Calculated properties

| compound | symmetry | case | theory | remark | result |
|---|---|---|---|---|---|
| bare Cu(111) | - | F atom (bonded to Al, and to Cu of the surface) of intact adsorbed AlMe2F, coverage 1.14 per nm² | PBEsol ΔSCF on r2SCAN+rVV10 geometries | its lab check passed, but had no case like this | F 1s core-electron binding energy (CEBE) from E_F on a scale anchored to one measured line 684.18 eV |
| Si_Hf in the TiN(001)/a-HfO2/TiN(001) stack with 5.2 excess O per nm² | - | 3.1 Å from the electrode's outer plane at interface 1, in the amorphous HfO2, at a site bonded to 1 N + 7 O, 8.6×10¹³ per cm² | LAK | one site in one model; the defect moves or rebonds away from this site | Bader electrons gained by the electrode from the defect -0.05; net Bader charge of the Si atom 3.34 e |
| distorted form of the adsorbate-free c-TaN(100) surface | - | F atom (bonded to Ta of the surface; F-surface Ta 1.91 Å; one of 2 alike) of reacted NF3 (split into N (on Ta) and 3 × F (on Ta)), θ = 0.65 nm⁻² | r2SCAN ΔSCF on r2SCAN+rVV10 geometries | its lab check passed, but had no case like this; the thin slab distorts; the surface is metastable, as it has a lower form; the slab is probably too thin, so it may be 0.4 eV off; other products may be lower | F 1s core-electron binding energy (CEBE) from E_F on a scale anchored to one measured line 684.14 eV |
| dimerized Ge(100)-(2×1) surface saturated with one H atom per dimer atom | - | reaction Ge-H* + SiH2Cl2 → Ge-Cl* + SiH3Cl, in-plane cell area 1.28 nm², pressure of the gas 10 Pa | transition-state theory on HSE06-D3(BJ)//r2SCAN+rVV10 | not checked against measurements | decadic logarithm of the rate constant for release of the gaseous product from the surface in s⁻¹ at 250 °C 12.8 |
| a-HfO2 (6.7 OH/nm²) | - | reaction [C4H9O3P]H* + MoO2Cl2 → [C4H9O3P]MoO2Cl* + HCl at a full inhibitor layer of butylphosphonic acid (bound by BuPO3H2 + OH* → PC4H10O3* + H2O; 3.3 per nm²), in-plane cell area 1.19 nm², pressure of the gas 10 Pa | transition-state theory on ωB97M-V//r2SCAN+rVV10 | not checked against measurements; an unconfirmed saddle; one patch of a glass that a learned potential made; the separated products may be too high; with estimated vibrations | base-10 logarithm of the per-site net rate in s⁻¹ at 250 °C, assuming no competing reactions -0.1; base-10 logarithm of the per-site net rate in s⁻¹ at 400 °C, assuming no competing reactions -0.2; base-10 logarithm of the per-site net rate in s⁻¹ at 550 °C, assuming no competing reactions -0.3 |
| a-InGaZnO (In:Ga:Zn = 4:2:3) | - | Ga atom (with a share of the trapped electrons; neighbours O at 1.87, 1.90 and 1.97 Å; nearest metal In at 2.65 Å; 1.51 Å from the defect) at an O vacancy (charge 0; the missing O was bonded to 1 In and 2 Ga; nearest metals Ga at 1.5 Å, In at 1.7 Å, Ga at 2.9 Å, In at 3.0 Å and Zn at 3.2 Å) | r2SCAN | not checked against measurements; a learned potential made the glass; with the core hole its sign may differ | initial-state chemical shift of the Ga 1s binding energy from its mean in the defect-free film 0.18 eV; initial-state gallium 1s core-electron binding energy minus that of the same atom without the defect 0.19 eV |
| Nb | Im-3m | - | optB88-vdW | has imaginary modes | relaxed volume difference with respect to the rev-vdW-DF2 value 1.1 % |
| zircon-type HfSiO4 | - | oxygen divacancy, charge +1, spin 1/2, about C2v symmetry, nucleus: O with 1 Si at 1.65 Å and 2 Hf at 2.10 to 2.25 Å, 3.81 Å from the atom with the most spin, mean of 2 alike | r2SCAN on HSE06 geometries | the sign means little, as η is near 1 | ¹⁷O quadrupolar coupling constant C_Q 3.22 MHz |
| a-SiO2 (4.1 OH/nm²) | - | reaction [C2H3O2]* + Ru(acac)2(CO)2 → [C2H3O2]Ru(acac)2(CO)* + CO (Ru(acac)2(CO)2 = bis(acetylacetonato)dicarbonylruthenium) at a full inhibitor layer of acetic acid (bound by AcOH + OH* → C2H3O2* + H2O; 3.4 per nm²), 1.45 nm² supercell | optB88-vdW//r2SCAN+rVV10 | not checked against measurements; one patch of a glass that a learned potential made; the separated products may be too high; the slab has a lower form | overall reaction energy, separated reactants to separated products 0.38 eV |
| HF attack on SiH2(OH)–OSiH3 (molecular model of hydridosilsesquioxane) in water with cleavage of the Si–O bond | - | 3 additional explicit water molecules, 1 M etchant, associative mechanism | LC-ωPBE-D3(BJ)/SMD//B3LYP-D4 | this method missed its lab check | relative Gibbs energy of the pre-reactive complex (25 °C, separated reactants as zero) 20.3 kJ mol⁻¹; first transition-state Gibbs energy referenced to infinitely separated reactants (silicon–fluorine bond formation and 2 hydrogen transfers, 25 °C) 46.2 kJ mol⁻¹; G(first intermediate, adduct) − G(separated reactants) at 25 °C 42.0 kJ mol⁻¹; relative Gibbs energy of the adduct INT2 (25 °C, separated reactants as zero) 32.0 kJ mol⁻¹; Gibbs free energy change from the separated reactants to the product complex at 25 °C 20.7 kJ mol⁻¹ |
| amorphous InGaZnO4 | - | Ga atom (bonded to 4 O; 2.57 Å from the defect) at an O vacancy (charge +2; the missing O was bonded to 2 Ga and 1 Zn; nearest metals Zn at 1.6 Å, Ga at 2.3 Å, Ga at 2.3 Å, Ga at 2.6 Å and Ga at 3.2 Å) | r2SCAN | not checked against measurements; a learned potential made the glass; without the cell's charged background, about 0.2 eV higher per unit of positive charge; with the core hole its sign may differ | initial-state chemical shift of the Ga 1s binding energy from its mean in the defect-free film 0.27 eV; initial-state gallium 1s core-electron binding energy minus that of the same atom without the defect 0.04 eV |
| alpha-Al2O3 | R-3c | In on Al's site, charge +1, spin 1/2, about C1 symmetry, nucleus: O with 3 Al at 1.86 to 2.06 Å and 1 In at 2.37 Å, with the most spin | HSE06 | - | isotropic ¹⁷O HFCC -46.2 MHz; oxygen-17 anisotropic hyperfine constant b, defined by A∥ = a + 2b -83.2 MHz; ¹⁷O quadrupolar coupling constant C_Q -9.08 MHz; asymmetry of the EFG tensor 0.31; site spin magnetisation (Voronoi-cell integration) 0.515 electrons; atomic s spin population ρ_s (PAW sphere) 0.009 electrons |